Calculations on Na incorporated on the Al sublattice (NaAl) in ordered In₀.₅Al₀.₅P (P4̄m2, #115) with HSE06 yield a r_min(Na–Al), charge state q = +4 of 2.65 Å, a Na off-site displacement, q = +4 of 2.64 Å, a r_min(Na–P), charge state q = +2 of 2.66 Å, a Na off-site displacement, q = +2 of 2.65 Å, a r_min(Na–P), charge state q = 0 of 2.66 Å and a Na off-site displacement, q = 0 of 0.27 Å.